Calculated properties

According to PBE0-D3(BJ)/SMD//B3LYP-D4, Si–O bond cleavage in the aluminum silicate cluster model Si(OH)3–OAl(OH)2(H2O) by F⁻ in aqueous solution (3 extra explicit H2O, [etchant] = 1 M, associative pathway) (remark: this method missed its lab check; the change with temperature is unreliable; the metal has fewer neighbors than in many solids, so may react far more easily than its film; the metal may hold too few waters; forms with a further bridge, which can be much lower, were left out) has a log10 of the Eyring rate per bond in s⁻¹ (80 °C, 1 mol/L of etchant) of 1.8. According to ωB97M-V//PBE0-D3(BJ), the gas-phase reaction BMe2(OSiH3) → BMe(OSiH3) + Me (remark: not checked against measurements) has a bond dissociation enthalpy at 298 K of 435.8 kJ/mol, a Gibbs energy of reaction at 298 K and 1 bar of 388 kJ/mol, a Gibbs energy of reaction at 500 K and 1 bar of 354 kJ/mol and a Gibbs energy of reaction at 700 K and 1 bar of 321 kJ/mol. According to ωB97M-V without VV10//ωB97X-D3(BJ), gaseous Si(NCO)2 (name: bis(isocyanato)silicon) (remark: not checked against measurements) has a mean static electronic polarizability of 11.3 Å³. According to transition-state theory on rev-vdW-DF2//r2SCAN+rVV10, the reaction PH3(g) + H* → PH2* + H2(g) (exchange with a surface group; the two bonds swap partners) at a surface Si atom on H-terminated Si(001)-(2×1) under −1.5% in-plane strain (surface cell area 2.29 nm²) (remark: not checked against measurements) has a log10 of the rate of crossing the barrier in s⁻¹ (from the gas at 1 Torr, per free site, 400 °C) of -10.9, a log10 of the rate of crossing the barrier in s⁻¹ (from the gas at 1 Torr, per free site, 600 °C) of -7.7, a log10 of the rate of crossing the barrier in s⁻¹ (from the gas at 1 Torr, per free site, 800 °C) of -5.6 and a log10 of the rate of crossing the barrier in s⁻¹ (from the gas at 1 Torr, per free site, 1000 °C) of -4.2. According to RPBE on r2SCAN geometries, beryllium interstitial in amorphous Ta2N (initially placed in the largest voids and relaxed, averaged over sites) (remark: not checked against measurements; a learned potential made the glass; the glass settled further at some sites) has a solution energy (against bulk Be) of -0.18 eV. According to TASK on r2SCAN+rVV10 geometries, 2H-WS2 (P63/mmc) substitutionally doped with tantalum to 7.7×10²⁰ cm⁻³ (4.17% of the tungsten sites) (bulk layered material, ordered neutral dopants, lattice constants fixed at pristine r2SCAN+rVV10 values, SOC neglected) (remark: not checked against measurements) has a Fermi level below the valence band edge (undoped host with as many holes in jellium) of 0.440 eV. At the scalar-relativistic LDA level, a free pair of neutral nickel and lead atoms (lowest electronic state found, head-on collision, vs. center-of-mass energy) (remark: not checked against measurements) shows a distance of closest approach (at 300 eV) of 0.900 Å, a distance of closest approach (at 1000 eV) of 0.666 Å and a distance of closest approach (at 3000 eV) of 0.4901 Å. According to ωB97M-V/SMD//B3LYP-D4, aqueous-phase scission of the gallium–arsenic bond in Ga(OH)2(H2O)-AsH2 (a molecular model for GaAs) by the OH⁻ ion (1 M etchant, +3 explicit H2O, hydrolytic cleavage) (remark: this method missed its lab check; includes the metal's uptake of water; the metal may hold too few waters) has a Gibbs energy of the reactant complex relative to the separated reactants (25 °C) of -46.2 kJ/mol, a Gibbs energy of the first transition state relative to the separated reactants (Ga-O forms and Ga-As breaks, 25 °C) of 36.5 kJ/mol, a Gibbs energy of the intermediate relative to the separated reactants (with the bond broken and no new group other than water on the metal, 25 °C) of 24.4 kJ/mol, a Gibbs energy of the second transition state relative to the separated reactants (H transfer, 25 °C) of 25.5 kJ/mol and a Gibbs energy of the product complex relative to the separated reactants (25 °C) of -50.5 kJ/mol. According to LDA on PBEsol geometries, randomly distributed Al vacancies in NbAl3 (I4/mmm) (D0_22 phase, defects on 4% of Al sites, or 3.1 per 100 total sites) has a density of states at the Fermi level of 0.40 states/(eV atom). At the r2SCAN+rVV10 level, the reaction [C2H5S]* + HfCl4 → Cl* + [C2H5S]HfCl3 at a full inhibitor layer of ethanethiol (bound by EtSH → C2H5S* + ½ H2; 6.3 per nm²), less one molecule per cell, on Ru (0001), bare (1.57 nm² surface unit cell) (remark: not checked against measurements) shows a reaction energy (from the separated reactants to the separated products) of 1.35 eV. At the PBE0-D3(BJ)//ωB97X-D3(BJ) level, gaseous SOCl (name: chlorooxosulfur) (remark: not checked against measurements) shows a vertical ionization energy of 9.86 eV, an adiabatic ionization energy of 9.65 eV and a vertical electron affinity of 1.38 eV. According to r2SCAN+rVV10, a freestanding (001) film of orthorhombic TiO2 (brookite, space group Pbca) with a thickness of 6 cation layers (indexed in a 9.2 × 5.4 × 5.1 Å basis, double-sided NH3 adsorption, 2 per side per 50 Å² cell) (remark: not checked against measurements; sensitive to the arrangement of H; the k-mesh can miss a band edge) has an electron affinity (from the bulk band edge, mean of both faces) of 3.44 eV.